First-principles data

F5 Ga1 In2 in P4/mmm / r2SCAN / B/G ratio 2.95 / longitudinal elastic wave velocity (v_l) 3.10 km s⁻¹ / transverse wave speed c_T 1.50 km s⁻¹ / mean sound speed 1.68 km s⁻¹ / θ_D 189 K / minimum lattice thermal conductivity κ_min 0.48 W/(m·K)
Ca3MgTe4 in Cmmm / r2SCAN+rVV10 / B/G ratio 1.58 / longitudinal elastic wave velocity (v_l) 4.25 km s⁻¹ / transverse wave speed c_T 2.49 km s⁻¹ / mean sound speed 2.76 km s⁻¹ / θ_D 263 K / minimum lattice thermal conductivity κ_min 0.53 W/(m·K)
Gd10C4Cl17 in P-1 / r2SCAN+rVV10 / B/G ratio 2.29 / longitudinal elastic wave velocity (v_l) 3.13 km s⁻¹ / transverse wave speed c_T 1.64 km s⁻¹ / mean sound speed 1.84 km s⁻¹ / θ_D 187 K / minimum lattice thermal conductivity κ_min 0.42 W/(m·K)
Fe1 Ge2 Y6 in P-62m / r2SCAN (remark: metallic, and in good metals electrons carry most of the heat) / B/G ratio 1.63 / longitudinal elastic wave velocity (v_l) 4.64 km s⁻¹ / transverse wave speed c_T 2.69 km s⁻¹ / mean sound speed 2.99 km s⁻¹ / θ_D 302 K / minimum lattice thermal conductivity κ_min 0.64 W/(m·K)
Hf3 N2 O3 in Cm / r2SCAN / B/G ratio 2.40 / longitudinal elastic wave velocity (v_l) 5.77 km s⁻¹ / transverse wave speed c_T 2.99 km s⁻¹ / mean sound speed 3.34 km s⁻¹ / θ_D 413 K / minimum lattice thermal conductivity κ_min 1.1 W/(m·K)
Ge1 Se2 Si1 Zr2 in P-4m2 / r2SCAN (remark: metallic, and in good metals electrons carry most of the heat) / B/G ratio 1.49 / longitudinal elastic wave velocity (v_l) 5.60 km s⁻¹ / transverse wave speed c_T 3.33 km s⁻¹ / mean sound speed 3.69 km s⁻¹ / θ_D 412 K / minimum lattice thermal conductivity κ_min 0.96 W/(m·K)
Sr3V2H2O5 in Immm / r2SCAN / B/G ratio 1.51 / longitudinal elastic wave velocity (v_l) 6.82 km s⁻¹ / transverse wave speed c_T 4.05 km s⁻¹ / mean sound speed 4.48 km s⁻¹ / θ_D 578 K / minimum lattice thermal conductivity κ_min 1.6 W/(m·K)
Ba2 In2 O5 in I-42m / r2SCAN / B/G ratio 2.88 / longitudinal elastic wave velocity (v_l) 4.80 km s⁻¹ / transverse wave speed c_T 2.34 km s⁻¹ / mean sound speed 2.63 km s⁻¹ / θ_D 302 K / minimum lattice thermal conductivity κ_min 0.79 W/(m·K)